First-principles data

1. amorphous Si<sub>3</sub>N<sub>4</sub> with 4.3 NH<sub>2</sub> and 4.3 NH per 100 Å² of surface, reaction Hf(NMe2)4 → HfC8H24N4* (in which the surface's N-Si bond parts; Hf(NMe2)4 = tetrakis(dimethylamido)hafnium), 1.16 nm² cell, gas at 10 Pa: transition-state theory on optB88-vdW//r2SCAN+rVV10 (remark: r2SCAN+rVV10 missed its lab check on sticking probabilities; its edge-sharing tetrahedra may be unusually reactive; one patch of a glass that a learned potential made; other bonds change too; the adsorbed molecule has a nearly broken bond; the slab has a lower form; with estimated vibrations) log10 of the net rate per site in s⁻¹, ignoring competing reactions (150 °C) -7.1, log10 of the net rate per site in s⁻¹, ignoring competing reactions (250 °C) -7.0, log10 of the net rate per site in s⁻¹, ignoring competing reactions (350 °C) -6.9, log10 of the net rate per site in s⁻¹, ignoring competing reactions (450 °C) -6.9
2. a-Al<sub>2</sub>O<sub>3</sub> with an OH site density of 7.2 sites/nm², reaction C5H15N2Si* + H* → CH4 + C4H12N2Si* at a full inhibitor layer of tris(dimethylamino)(methyl)silane (bound by SiMe(NMe2)3 + H* → SiC5H15N2* + C2H7N; 1.8 per nm²), 1.11 nm² cell: transition-state theory on rev-vdW-DF2//r2SCAN+rVV10 (remark: r2SCAN+rVV10 missed its lab check on layers' densities and losses; one patch of a glass that a learned potential made; the slab has a lower form; with estimated vibrations) log10 of the net rate per site in s⁻¹, ignoring competing reactions (150 °C) -3.8, log10 of the net rate per site in s⁻¹, ignoring competing reactions (250 °C) -0.4, log10 of the net rate per site in s⁻¹, ignoring competing reactions (350 °C) 1.9, log10 of the net rate per site in s⁻¹, ignoring competing reactions (450 °C) 3.6